ThSe₂Cl₂ (C2/m, no. 12), 2D sheet, 1 layer
functional: HSE12
conduction band minimum below the vacuum level: 3.50 eV

Ca5S4Se (C2/m), (010) surface, 8.0 Å film
functional: r²SCAN
conduction band minimum below the vacuum level: 2.00 eV